Computed values

formula, symmetry, system, functional, "Eg (r2SCAN+U, 4f electrons included) [eV]"
trigonal EuSi(PO4)2, P-3, -, "r²SCAN+U, with Eu²⁺ and U = 5 eV", 4.39
orthorhombic Eu(N3)F, Cmcm, -, "r²SCAN+U, with Eu²⁺ and U = 5 eV", 2.36
cubic Sm3PbC, Pm-3m, "U: 5, valence: 3", "r²SCAN+U, with Sm³⁺ and U = 5 eV", 0.00
orthorhombic EuNi4Cu, Cmmm, -, "r²SCAN+U, with Eu²⁺ and U = 5 eV", 0.00
monoclinic Cs2GdInO4, P2_1, "U: 5, valence: 3", "r²SCAN+U, with Gd³⁺ and U = 5 eV", 3.30
tetragonal SrEu2Cl6, I4/mmm, -, "r²SCAN+U, with Eu²⁺ and U = 5 eV", 3.83
monoclinic Eu2BS3Br, Cc, -, "r²SCAN+U, with Eu²⁺ and U = 5 eV", 2.20
Heusler SmAg2In, -, "U: 5, valence: 3", "r²SCAN+U, with Sm³⁺ and U = 5 eV", 0.00
hexagonal EuIn2As2, P6_3/mmc, -, "r²SCAN+U, with Eu²⁺ and U = 5 eV", 0.00